Compound	Case	Theory	Remark	⁶⁷Zn quadrupolar coupling constant C_Q [MHz]	EFG tensor asymmetry
indium zinc oxide (amorphous, 1 In per 5 Zn)	Zn atom (bonded to 4 O; 3.58 Å from the defect) at an O vacancy holding one H (charge +1; as H on metal; the missing O was bonded to 2 In and 2 Zn; nearest metals Zn at 1.9 Å, In at 2.2 Å, In at 2.4 Å, Zn at 2.7 Å and Zn at 3.6 Å)	DFT-r2SCAN	such values missed their lab check; a learned potential made the glass	15.4	0.27